Task: estimate the optB88-vdW//r2SCAN+rVV10 result for the reaction O-H* + HfCl4 → O-HfCl3* + HCl at a full inhibitor layer of 1,2-ethanedithiol (bound by ethanedithiol + OH* → C2H5S2* + H2O; 3.3 per nm²) on a-HfO2 (6.7 OH/nm²) (1.19 nm² surface unit cell) (remark: not checked against measurements; one patch of a glass that a learned potential made).
Answer: reaction energy (from the separated reactants to the adsorbed products) -1.14 eV

Q: What does HSE06-D3(BJ)//r2SCAN+rVV10 give for the reaction Ru(C5H5)(CO)2* + H2 → RuH(C5H5)(CO)2* + H* (with that H on an atom that held the fragment) on β-Si3N4(0001) with 6.0 OH and 6.0 NH per nm², carrying the product of O-H* + RuCpEt(CO)2 → O-Ru(C5H5)(CO)2* + C2H6 (1.50 nm² surface unit cell) (remark: not checked against measurements; a product has no bond to the surface, and might desorb; other bonds change too; the slab has a lower form)?
A: The reaction energy (from the separated reactants to the adsorbed products, with the surface annealed) is -0.84 eV.

Q: What does ωB97M-V//r2SCAN+rVV10 give for the reaction Cl* + Si3H8 → H* + SiH(SiH3)2Cl on Cl-capped silicon (100)-(2×1) surface, one Cl on each atom of the dimers (1.18 nm² surface unit cell) (remark: not checked against measurements)?
A: The reaction energy (from the separated reactants to the adsorbed products) is -0.48 eV, the reaction energy (from the separated reactants to the separated products) is 0.02 eV and the desorption energy of the gaseous product is 0.50 eV.

Task: estimate the optB88-vdW//r2SCAN+rVV10 result for the reaction O-H* + MoO2Cl2 → O-MoO2Cl* + HCl at a full inhibitor layer of pinacolborane (bound by HBpin + H* → BC6H12O2* + H2; 2.7 per nm²) on amorphous Al2O3 with 7.2 OH per nm² (1.11 nm² cell) (remark: not checked against measurements; one patch of a glass that a learned potential made; the slab has a lower form).
Answer: reaction energy (from the separated reactants to the adsorbed products) -0.03 eV and reaction energy (from the separated reactants to the separated products) 0.09 eV